Computed values

Q: What does HSE06 hybrid DFT give for Ga4Al2P4S3 (Cmc21)?
A: The cell volume per atom is 21.4 Å3/atom.